* α-cristobalite SiO2(101) surface with 4.9 single silanol groups/nm², reaction O-SiHCl2* + H2O → O-SiCl2(OH)* + H2 (co-reactant's ligand exchange; following O-H* + SiHCl3 → O-SiHCl2* + HCl; the grafted Si is bonded to one O of the surface), 1.63 nm² cell: HSE06-D3(BJ)//r2SCAN+rVV10 with a CCSD(T) cluster correction (remark: not checked against measurements) energy of adsorption of the unreacted species (exothermic taken as negative) -0.68 eV, E(separated products) − E(separated reactants) -1.16 eV, reaction energy from isolated reactants to adsorbed products (before desorption) -1.24 eV, ΔE_des (gaseous product) 0.07 eV
* Si on Ga's site with added H near the interface of Al2O3 on GaN(0001), 3.5 Å into the GaN from interface 1, the Ga face, (0001), of GaN against Al2O3: r2SCAN (remark: one site in one model; shallow levels aren't counted; the passivant doesn't stay bonded at the defect; its depth differs with its charge) stable charge state q at E_F = E_V (GaN) 2 e, q (E_F at GaN CBM) 0.00 e
* clean Au(100) surface after uptake of 17.8 Cl atoms/nm², reaction HCl(g) → Cl(surface) + 1/2 H2(g), 1.34 nm² cell: RPBE//r2SCAN+rVV10 (remark: r2SCAN+rVV10 missed its lab check; a lower structure may exist; a rebuilt layer, which a real surface needn't reach) mean ΔE_rxn from zero up to this coverage 0.52 eV
* Ta4N5 [I4/m, no. 87], O at an interstitial site, most stable site, O next to 3 Ta and 4 N: r2SCAN lowest of the three local vibrational mode energies of O (host atoms fixed) 65 meV, second-lowest of the three local vibrational mode energies of O (host atoms fixed) 83 meV, highest O vibrational frequency ħω in the rigid-lattice approximation 84 meV
* complex of Zr(N(CH3)2)3(NH2NH) with HN(CH3)2 formed in the gas-phase protolysis of Zr(N(CH3)2)4 by N2H4, singlet: ωB97X-D3(BJ) Zr–N distance (bond broken in the reaction) 2.52 angstrom, MBO(Zr–N) for the bond broken during the reaction 0.24, H–N distance (bond broken in the reaction) 3.04 angstrom, MBO(H–N) for the bond broken during the reaction 0.00, distance between the Zr and N atoms that become bonded in the reaction 2.11 angstrom, zirconium-nitrogen bond order from Mayer analysis for the bond that the reaction forms 1.15
* hydrogen interstitial (H_i) in a-In-Sn-Zn-O with In:Sn:Zn = 3:1:2, 145-atom sample no. 5: HSE06 (remark: a learned potential made the glass; not checked against measurements; the RPA puts such levels lower in energy) position of the (+1/-1) defect level below the bottom of the conduction band (energetically most favourable site for each charge, hydride centres only at -1) -1.35 eV, trap depth below E_C of the (+1/-1) level, with the energetically preferred site taken for each charge -0.91 eV
* aluminum nitride, Sc atom occupying an Al lattice site complexed with an Al-site vacancy, net spin 2 μB at charge +1 and 3 μB at charge 0, in a metastable form at charge 0: HSE06 (remark: the spin is unsure; may be a broken-symmetry spin state; the pair isn't bound at some charges; such barriers missed their lab check, and real ones can be far lower) classical hole trapping barrier from configuration-coordinate potential energy curves, defect charge 0 before capture 0.09 eV, nonradiative hole capture barrier in the Marcus approximation, charge state 0 before capture 0.11 eV
* reaction Ir(CH2CHCHCH2)(Cp)* + O* → Ir(cyclo[CCHCHCHCH])(CH2CHCHCH2)* + OH* on Ir(100): harmonic transition-state theory on rev-vdW-DF2 (remark: this method missed its lab check on barriers; an adsorbate's ring lies on the surface, and has nearly left its metal) log10 of the reverse reaction rate per site in s⁻¹ at unit coverages and 300 °C -24.4
* Si(111), with one H on each top Si atom, etch step I2(g) → I (on a further Si) + I (on a further Si), with the surface's Si-Si parted, and Si-H formed (the first reaction of I2 near the Si-Si back bond of (*Si)3SiI), 1.15 nm² cell: transition-state theory on RPBE//r2SCAN+rVV10 (remark: r2SCAN+rVV10 missed its lab check on barriers; another bond may react more easily; this method's largest rise lies between other states) base-10 logarithm of the reaction rate in s⁻¹ per unoccupied site, starting from the gaseous reactant at 1 Torr and 25 °C -19.4, base-10 logarithm of the reaction rate in s⁻¹ per unoccupied site, starting from the gaseous reactant at 1 Torr and 250 °C -10.0, base-10 logarithm of the reaction rate in s⁻¹ per unoccupied site, starting from the gaseous reactant at 1 Torr and 600 °C -4.9
* Lu-substituted polar orthorhombic Hf0.5Zr0.5O2 with Lu on 6.25% of cation sites and 1.56% of the O sites vacant to compensate it, (111) film at -2% biaxial strain, one quasi-random Hf15Zr15Lu2O63 cell, uniform polarization reversal through the tetragonal structure: r2SCAN+rVV10 average anion displacement relative to the cations 0.561 angstrom, effective charge per anion over the polarisation reversal path -1.97 e
* CHCHCHCHC* → CHCHCHC* + CH* on the Si-terminated HfSi(210) surface (b < c < a): RPBE//rev-vdW-DF2 (remark: the barrier may be too low, as DFT didn't follow the whole path) activation energy (E_a) relative to the adsorbed reactant state 1.18 eV
* MoCpN adsorbed on Mo(110) precovered with 10.7 O per nm², 1.12 nm² cell: r2SCAN+rVV10//rev-vdW-DF2 (remark: the same calculation in rev-vdW-DF2 missed its lab check on clean surfaces; the layer has a lower arrangement that the search missed) energy of formation from Mo(s), CH4(g), NH3(g) and H2(g) 4.60 eV